Computed values

gas-phase proton-transfer reaction MoCl₂I₂ + HI → MoClI₃ + HCl | ωB97X-D3(BJ) | entropy of reaction at 298 K and 1 bar -9.6 J/(mol K) | ZPE contribution to the enthalpy of reaction 2.2 kJ/mol
gas-phase abstraction reaction of SiH(CH₃)₃ with CF₃ to give Si(CH₃)₃ and CHF₃ | ωB97X-D3(BJ) | entropy of reaction at 298 K and 1 bar 0.8 J/(mol K) | ZPE contribution to the enthalpy of reaction 10.4 kJ/mol
gas-phase reaction Hf(CH3O)3Cp + Si(NH2)4 → Hf(NHSi(NH2)3)(CH3O)3 + CpH, second reactant: a molecular model of an amino group; surface modeled: silicon nitride | ωB97X-D3(BJ) (remark: the new group bends back onto the metal, which a surface may not allow) | entropy of reaction at 298 K and 1 bar 12.4 J/(mol K)
gas-phase MoOF₄ + (CH₃)₂NNH₂ ⟶ MoO(CH₃N(CH₃)NH)F₃ + HF | ωB97X-D3(BJ) | entropy of reaction at 298 K and 1 bar -36.7 J/(mol K) | ZPE contribution to the enthalpy of reaction -4.6 kJ/mol
gas-phase silyl group transfer between Ti(CH₃)Cl₃ and SiH₂Cl₂ producing Ti(SiHCl₂)Cl₃ and CH₄ | ωB97X-D3(BJ) | entropy of reaction at 298 K and 1 bar -21.0 J/(mol K) | ZPE contribution to the enthalpy of reaction 5.1 kJ/mol
gas-phase abstraction reaction of SiCl(CH₃)₃ with NH₂ to give SiCl(CH₂)(CH₃)₂ and NH₃ | ωB97X-D3(BJ) | entropy of reaction at 298 K and 1 bar 15.6 J/(mol K) | ZPE contribution to the enthalpy of reaction 4.2 kJ/mol
gas-phase protolysis Ru(dmpd)2 + CH3OH → Ru(CH3O)(dmpd) + Hdmpd, Hdmpd: 2,4-dimethyl-1,3-pentadiene, dmpd: 2,4-dimethylpentadienyl | ωB97X-D3(BJ) | entropy of reaction at 298 K and 1 bar 77.5 J/(mol K) | ZPE contribution to the enthalpy of reaction -6.3 kJ/mol
bimolecular gas-phase exchange HfHI₃ + SiH₄ → HfH₂I₂ + SiH₃I | ωB97X-D3(BJ) | entropy of reaction at 298 K and 1 bar 27.4 J/(mol K) | ZPE contribution to the enthalpy of reaction -1.7 kJ/mol
the gas-phase protolysis SnCl4 + (CH3)3CNH2 → Sn((CH3)3CNH)Cl3 + HCl | ωB97X-D3(BJ) | entropy of reaction at 298 K and 1 bar -14.1 J/(mol K) | ZPE contribution to the enthalpy of reaction -12.3 kJ/mol
gas-phase reaction Si(CH3)3(OCH3) + SiCl(OSiH3)3 → SiCl(CH3)3 + Si(OCH3)(OSiH3)3, second reactant: a molecular model of a chloride; surface modeled: silica | ωB97X-D3(BJ) | entropy of reaction at 298 K and 1 bar -5.0 J/(mol K) | ZPE contribution to the enthalpy of reaction 1.4 kJ/mol
gas-phase protolysis Pt(MeCp)(CH3)3 + CH3CH2OH → Pt(CH3CH2O)(MeCp)(CH3)2 + CH4 | ωB97X-D3(BJ) | entropy of reaction at 298 K and 1 bar -42.4 J/(mol K) | ZPE contribution to the enthalpy of reaction -3.3 kJ/mol
gas-phase conversion of the N,N'-dimethylacetamidinate complex Rh(Me-amd)(CO)₂ to RhH(Me-amd)(OH)(CO)₂ by oxidative addition of H₂O, Me-amd: N,N'-dimethylacetamidinate | ωB97X-D3(BJ) (remark: a species has a lower, rearranged form) | entropy of reaction at 298 K and 1 bar -153.8 J/(mol K) | ZPE contribution to the enthalpy of reaction 3.8 kJ/mol
gas-phase proton-transfer reaction W(CH₃O)₂F₄ + CH₃OH → W(CH₃O)₃F₃ + HF | ωB97X-D3(BJ) | entropy of reaction at 298 K and 1 bar -13.8 J/(mol K) | ZPE contribution to the enthalpy of reaction -6.4 kJ/mol
bimolecular gas-phase exchange Ta(CH₃)₃Cl₂ + GeH₄ → TaH(CH₃)₃Cl + GeH₃Cl | ωB97X-D3(BJ) | entropy of reaction at 298 K and 1 bar 21.6 J/(mol K) | ZPE contribution to the enthalpy of reaction 2.2 kJ/mol
the gas-phase protolysis Mo(NH2)2Cl2 + NH3 → Mo(NH2)3Cl + HCl | ωB97X-D3(BJ) | entropy of reaction at 298 K and 1 bar -6.9 J/(mol K) | ZPE contribution to the enthalpy of reaction -8.5 kJ/mol
gas-phase proton-transfer reaction Al(C₂H₅)₂F + HF → Al(C₂H₅)F₂ + C₂H₆ | ωB97X-D3(BJ) | entropy of reaction at 298 K and 1 bar 1.6 J/(mol K) | ZPE contribution to the enthalpy of reaction 9.6 kJ/mol
gas-phase ligand exchange RhCp(CO)2 + Al(CH3)3 → Rh(CH3)(CO)2 + Al(CH3)2Cp | ωB97X-D3(BJ) | entropy of reaction at 298 K and 1 bar 16.3 J/(mol K)
gas-phase protolysis MgCp2 + HI → MgCpI + CpH | ωB97X-D3(BJ) | entropy of reaction at 298 K and 1 bar 31.2 J/(mol K) | ZPE contribution to the enthalpy of reaction 12.3 kJ/mol
gas-phase ligand transfer SiH[N(CH₃)₂]3 + GeH₄ → SiH₂[N(CH₃)₂]2 + GeH₃N(CH₃)₂ | ωB97X-D3(BJ) | entropy of reaction at 298 K and 1 bar 41.0 J/(mol K) | ZPE contribution to the enthalpy of reaction 2.5 kJ/mol
gas-phase proton-transfer reaction SiBr₄ + CH₃CH(CH₃)OH → SiBr₃OCH(CH₃)₂ + HBr | ωB97X-D3(BJ) | entropy of reaction at 298 K and 1 bar -20.3 J/(mol K) | ZPE contribution to the enthalpy of reaction -9.8 kJ/mol
gas-phase proton-transfer reaction SiH(CH₃)₃ + PH₃ → CH₃SiH(CH₃)PH₂ + CH₄ | ωB97X-D3(BJ) | entropy of reaction at 298 K and 1 bar 5.6 J/(mol K) | ZPE contribution to the enthalpy of reaction 5.1 kJ/mol
the gas-phase oxidative addition Ru(C6H6) + HBr → RuH(C6H6)Br | ωB97X-D3(BJ) (ωB97X-V for some structures) | entropy of reaction at 298 K and 1 bar -132.9 J/(mol K) | ZPE contribution to the enthalpy of reaction 12.6 kJ/mol
the gas-phase silylation MoOCl3 + SiH2Cl2 → MoO(SiHCl2)Cl2 + HCl | ωB97X-D3(BJ) | entropy of reaction at 298 K and 1 bar -22.1 J/(mol K) | ZPE contribution to the enthalpy of reaction -5.0 kJ/mol
vapor-phase conversion of Al(C₂H₅)₃ to Al(CH₃C(O)O)(C₂H₅)₂ by protonolysis with CH₃C(O)OH (byproduct C₂H₆) | ωB97X-D3(BJ) | entropy of reaction at 298 K and 1 bar -40.5 J/(mol K) | ZPE contribution to the enthalpy of reaction 4.2 kJ/mol
the gas-phase protolysis SiCl2(OCH3)2 + CH3OH → SiCl(OCH3)3 + HCl | ωB97X-D3(BJ) | entropy of reaction at 298 K and 1 bar -17.7 J/(mol K) | ZPE contribution to the enthalpy of reaction -8.7 kJ/mol
the gas-phase protolysis MoH2(EtCp)2 + HI → MoH2(EtCp)I + EtCpH, EtCpH: 1-ethylcyclopentadiene | ωB97X-D3(BJ) | entropy of reaction at 298 K and 1 bar 63.9 J/(mol K) | ZPE contribution to the enthalpy of reaction 6.2 kJ/mol
V(N(CH₃)₂)4(g) + CH₃OH(g) → V(N(CH₃)₂)3(CH₃O)(g) + HN(CH₃)₂(g) | ωB97X-D3(BJ) | entropy of reaction at 298 K and 1 bar 29.4 J/(mol K) | ZPE contribution to the enthalpy of reaction 2.9 kJ/mol
reaction Nb(N(CH₃)₂)5(g) + Si₂H₆(g) → Nb(N(CH₃)₂)4(SiH₃)(g) + SiH₃N(CH₃)₂(g) | ωB97X-D3(BJ) | entropy of reaction at 298 K and 1 bar 37.8 J/(mol K) | ZPE contribution to the enthalpy of reaction 2.5 kJ/mol
the gas-phase protolysis HfF4 + CH3C(O)OH → Hf(CH3C(O)O)F3 + HF | ωB97X-D3(BJ) | entropy of reaction at 298 K and 1 bar -9.0 J/(mol K) | ZPE contribution to the enthalpy of reaction -8.0 kJ/mol
the gas-phase abstraction Rh(MeCp)(chd) + Br → Rh(cyclo[CH2CHCHCHCHCH])(MeCp) + HBr, chd: 1,3-cyclohexadiene | ωB97X-D3(BJ) | entropy of reaction at 298 K and 1 bar 38.2 J/(mol K) | ZPE contribution to the enthalpy of reaction -19.5 kJ/mol
gas-phase ligand exchange Al(CH3CH(CH3)O)(CH3)2 + GeH4 → AlH(CH3CH(CH3)O)(CH3) + GeH3CH3 | ωB97X-D3(BJ) | entropy of reaction at 298 K and 1 bar -1.6 J/(mol K) | ZPE contribution to the enthalpy of reaction 2.7 kJ/mol
the gas-phase insertion MoI4 + SiCl2 → Mo(SiCl2I)I3 | ωB97X-D3(BJ) (remark: the bond is only partly broken in the product) | entropy of reaction at 298 K and 1 bar -162.3 J/(mol K) | ZPE contribution to the enthalpy of reaction 5.4 kJ/mol